Calculated properties

[r2SCAN+rVV10] OH-terminated amorphous HfO2 (6.7 OH nm⁻²), full inhibitor layer of ethanol (bound by EtOH + OH* → C2H5O* + H2O), supercell area 1.19 nm², surface density 5.9 molecules per nm² (remark: one patch of a glass that a learned potential made): mean O-Hf bond length to the surface = 2.14 Å, mean charge of a molecule's largest adsorbed fragment from Bader analysis = -0.69 e, shift in the slab cell's dipole moment on inhibitor coverage, relative to the uninhibited surface (positive end towards vacuum counted as positive) = 0.28 e Å